First-principles data

Within PBEsol on HSE06 geometries, interstitial H (charge +1; 2.1 Å into the amorphous SiO2 from the interface; nearest its centre are H at 0.0 Å, O at 1.0 Å and Si at 2.3 Å) in a stack of amorphous HfO2 on amorphous SiO2 (remark: atoms' shifts narrowly missed their lab check; one small model of the interface) is found to have an initial-state O 1s BE with the defect minus that without it, for one atom 3.0 Å from the defect center of 0.38 eV, an initial-state O 1s BE with the defect minus that without it, for one atom 3.1 Å from the defect center of 0.36 eV, an initial-state O 1s binding-energy shift caused by the defect (one atom 3.3 Å from the defect's centre, the 4th highest in value of 4 sorts there) of 0.32 eV, a defect-induced ΔEB(O 1s) (initial state, one atom 3.3 Å from the defect center, 3rd highest of 4 distinct values there) of 0.42 eV, a change in O 1s binding energy on introducing the defect (initial-state model, single-atom value, 2nd highest among 4 kinds of site 3.3 Å from the defect centre) of 0.51 eV and a change in O 1s binding energy on introducing the defect (initial-state model, single-atom value, highest among 4 kinds of site 3.3 Å from the defect centre) of 0.61 eV.
An O vacancy (charge 0; 1.7 Å into the amorphous SiO2 from the interface at the C face (000-1) of 4H-SiC; nearest its centre are Si at 1.5 Å, Si at 1.5 Å and O at 2.3 Å) in a stack of 4H-SiC with SiO2 films on its polar faces was studied in PBEsol on HSE06 geometries (remark: atoms' shifts narrowly missed their lab check; one small model of the interface), where its initial-state O 1s BE with the defect minus that without it, for one atom 3.8 Å from the defect center equals 0.07 eV, its initial-state O 1s BE with the defect minus that without it, for one atom 3.9 Å from the defect center equals -0.02 eV and its initial-state C 1s BE with the defect minus that without it, for one atom 4.0 Å from the defect center equals 0.00 eV.
Within PBEsol on HSE06 geometries, a Si dangling bond (backed by three Si, a centre of the Pb family) with P in place of the Si (charge 0; 0.8 Å into the Si from the interface; nearest its centre are P at 0.0 Å, Si at 2.2 Å and Si at 2.3 Å) in a stack of Si(001) with an overlayer of SiO2 (model 3) (remark: atoms' shifts narrowly missed their lab check; one small model of the interface) is found to have an initial-state O 1s BE with the defect minus that without it, for one atom 4.0 Å from the defect center of 0.00 eV, an initial-state O 1s BE with the defect minus that without it, for one atom 4.1 Å from the defect center of -0.04 eV and an initial-state Si 2p BE with the defect minus that without it, for one atom 4.1 Å from the defect center of 0.02 eV.